Computed values

- TiWCoAl in Pmmm: PET-OMat-S (machine-learned potential) enthalpy of formation -0.16 eV per atom